First-principles data

| formula | symmetry | system | theory | remark | result |
|---|---|---|---|---|---|
| CuIr₇ | Fm-3m | -3% biaxial strain in the (001) plane, other dimensions held | HISS+SOC | doubtful: the average over energy may be far from the value at the Fermi level itself, and can even change the other way | DOS within ~0.2 eV of EF 0.603 states/eV per atom |
| Hf₂Zr₂Pt₃Au | Amm2 | - | HSE | - | theoretical E_gap 0.00 eV |
| Ta4Co3Ir3Al6 | C2 | - | PBEsol+DMFT | - | theoretical E_gap 0.00 eV |
| V₄Pt₅Pd | P4/mmm | - | r²SCAN | - | mean atomic volume 14.2 Å³/atom |
| PbMgS2 | P3m1 | - | AM05 | - | average electron effective mass 0.48 m₀ |
| Nb₃W₄Mo | I4/mmm | at 5 GPa | SOGGA | - | mean atomic volume 15.8 Å³/atom |
| RuCo2NiGe2 | P3m1 | on the lattice of RuCo2NiSi2 | PBEsol+DMFT | - | max. long-lived d moment (PM state) 0.242 Bohr magnetons; maximum instantaneous local moment of a d shell 1.407 Bohr magnetons; QP mass enhancement 1.548 |
| WMo₂Se₄Te₂ | P3m1 | +2.4% uniaxial strain along [11-20] | HSE06+D3 | - | mean atomic volume 22.6 Å³/atom |